DFT results

PET-OMat-S (machine-learned potential) gives SrIr2In2 (space group #139) (remark: without LO-TO splitting) a highest zone-center phonon of 206 cm⁻¹.
DFT (PBEsol) predicts that Ca3Se2Te (space group #164) (remark: without LO-TO splitting) has a highest zone-center phonon of 245 cm⁻¹.